First-principles data

PbZnSSe (P3m1) by PBEsol -> E_f -0.47 eV per atom